DFT results

Crystal; Space group; System; Method; Remark; Result
Nb3Ta; P2/m; on the lattice of TaMo3; MS-PBEl; doubtful; mean Fermi velocity 4.658 10⁵ m/s
InPdTiMg; P4mm; -; r²SCAN; doubtful; mean Fermi velocity 3.205 10⁵ m/s
Co2NbMg; P4/mmm; on the lattice of MgNbPt2; r2SCAN-L; doubtful; mean Fermi velocity 2.944 10⁵ m/s
LaNa2Ba; P4/mmm; -; BLYP; doubtful; mean Fermi velocity 2.616 10⁵ m/s
L10 CuAu; P4/mmm; -2.4% uniaxial strain along [001]; GGA-PBEsol; doubtful; mean Fermi velocity 9.391 10⁵ m/s
AlMn2Ge; I4mm; -; r2SCAN+rVV10; -; mean Fermi velocity 2.119 10⁵ m/s
MgWRh2; P4/mmm; +4.5% biaxial strain in the (100) plane; TASK; doubtful; mean Fermi velocity 5.093 10⁵ m/s
BiPb2Sr; P4/mmm; +1.6% biaxial strain in the (110) plane; OFR2; -; "mean Fermi velocity 6.273 10⁵ m/s; energy relative to the unstrained cell 3.498 meV/atom; mean in-plane stress, positive in tension 1.262 GPa"
NaSrBa2; F-43m; -; rev-vdW-DF2; doubtful; mean Fermi velocity 2.459 10⁵ m/s
AuInAs2; P2/m; -; r2SCAN+SOC; doubtful; mean Fermi velocity 6.562 10⁵ m/s
TiRu2Hf; P4/mmm; -; rSCAN; doubtful; mean Fermi velocity 6.966 10⁵ m/s
BiSbAs2; R3m; -; rVV10; doubtful; mean Fermi velocity 4.897 10⁵ m/s
TaSi; Cmcm; -; r²SCAN; doubtful; mean Fermi velocity 6.044 10⁵ m/s
MoGe; Pm-3m; -; LDA; doubtful; mean Fermi velocity 4.099 10⁵ m/s
ZnRhSr2; R3m; -; LDA; doubtful; mean Fermi velocity 4.398 10⁵ m/s
Ba3Ca; P-6m2; -; HISS; doubtful; mean Fermi velocity 2.042 10⁵ m/s
Ga2RhRu; Fm-3m; -; TM; doubtful; mean Fermi velocity 8.044 10⁵ m/s
Sc2AuIn; P4/mmm; at 2 GPa; SCAN; doubtful; mean Fermi velocity 4.244 10⁵ m/s
PtCu3; Pm-3m; -1.2% biaxial strain in the (001) plane; GGA-PBEsol; doubtful; mean Fermi velocity 5.727 10⁵ m/s
PtTa; Pmma; -; HISS; -; mean Fermi velocity 4.586 10⁵ m/s
Cd3Mg; I4/mmm; -; GGA-PBEsol; doubtful; mean Fermi velocity 11.67 10⁵ m/s
Au2TlSb; Pm; -; GGA-PBEsol; doubtful; mean Fermi velocity 8.850 10⁵ m/s
AuNb; Pmma; -; r²SCAN; doubtful; mean Fermi velocity 4.436 10⁵ m/s
Cu3Au-type Pt3Cr; -; +1.5% biaxial strain in the (001) plane, other dimensions held; LAK; doubtful; mean Fermi velocity 2.889 10⁵ m/s
Al; I4/mmm; -; rSCAN; doubtful; mean Fermi velocity 15.29 10⁵ m/s
IrNiHf2; Fm-3m; -; GGA-PBEsol; doubtful; mean Fermi velocity 4.541 10⁵ m/s
CV2; P-3m1; -; HISS; doubtful; mean Fermi velocity 3.147 10⁵ m/s
vulcanite CuTe; Pmmn; +4.5% biaxial strain in the (001) plane, other dimensions held; rVV10; -; "mean Fermi velocity 5.512 10⁵ m/s; energy relative to the unstrained cell 23.32 meV/atom; mean in-plane stress, positive in tension 3.057 GPa"
Al2MoW; Pmmm; -; revTPSS; doubtful; mean Fermi velocity 5.973 10⁵ m/s
Au2RhSc; P4/mmm; -; r²SCAN; doubtful; mean Fermi velocity 4.815 10⁵ m/s
GaCuNi2; P4/mmm; on the lattice of Pt2CuGa; GGA-PBEsol; doubtful; mean Fermi velocity 3.087 10⁵ m/s
CuSe; Pmmn; on the lattice of CuTe; LDA; doubtful; mean Fermi velocity 4.142 10⁵ m/s